When ZrCu₄Zn₄ (#139) is calculated with r2SCAN, the principal component of the electric field gradient at the zirconium site is -6.38 ×10²¹ V/m², the quadrupole asymmetry parameter for zirconium is 0.00, the modulus of the zirconium nuclear quadrupole coupling e²Qq/h is 27.2 MHz, the highest Zr NQR frequency is 8.15 MHz, the principal component of the electric field gradient at the copper site is -2.13 ×10²¹ V/m² and the quadrupole asymmetry parameter for copper is 0.49.
When YZrIr (#62) is calculated with r2SCAN, the principal component of the electric field gradient at the yttrium site is -2.46 ×10²¹ V/m², the quadrupole asymmetry parameter for yttrium is 0.27, the principal component of the electric field gradient at the zirconium site is 3.83 ×10²¹ V/m², the quadrupole asymmetry parameter for zirconium is 0.34, the modulus of the zirconium nuclear quadrupole coupling e²Qq/h is 16.3 MHz and the highest Zr NQR frequency is 4.78 MHz.